Mn₅Al (Cmmm)
functional: PBEsol+DMFT at 600 K with a fixed double counting, paramagnetic
paramagnet's gap by DMFT: 0.0 eV
largest instantaneous local moment along one axis by DMFT: 3.34 μB
paramagnet's largest lasting local moment along one axis by DMFT: 3.04 μB

Fe₃Pt₄Ag (P4/mmm)
functional: r2SCAN+DMFT at 600 K with a fixed double counting, paramagnetic
paramagnet's gap by DMFT: 0.0 eV
instantaneous local moment by DMFT: 2.816 μB
lasting local moment by DMFT: 2.58 μB

Nb₂Cr₂C₃ (P4/mmm), double counting: fixed, bands: pbesol, kelvin: 600
functional: PBEsol+DMFT at 600 K with a fixed double counting, paramagnetic
paramagnet's gap by DMFT: 0.0 eV
mass enhancement by DMFT: 1.68
electronic heat capacity coefficient γ by DMFT, per formula unit: 19.2 mJ/(mol K²)
paramagnet's largest lasting local moment along one axis by DMFT: 0.78 μB
largest instantaneous local moment along one axis by DMFT: 2.188 μB

Lu6Ni2Sn (Immm)
functional: PBEsol+DMFT at 600 K with a fixed double counting, paramagnetic
paramagnet's gap by DMFT: 0.0 eV
mass enhancement by DMFT: 1.03
electronic heat capacity coefficient γ by DMFT, per formula unit: 18.0 mJ/(mol K²)
largest instantaneous local moment along one axis by DMFT: 1.02 μB
paramagnet's largest lasting local moment along one axis by DMFT: 0.05 μB